Simulation summary

Q: What does r2SCAN give for grain boundary diffusion of Ar along the Σ5 (310)[001] symmetric tilt grain boundary in fcc Rh (remark: this method missed its lab check)?
A: The E_m of the substitutional Ar–Rh vacancy pair along [001] is 2.04 eV, the E_m of the substitutional Ar–Rh vacancy pair along [1-30] is 2.19 eV and the E_m(Ar_i) along [1-30], interstitial or interstitialcy is 1.66 eV.